Sr2Pd2Al3 (space group C2/m) by DFT-r2SCAN => DOS(EF) 0.43 per eV per atom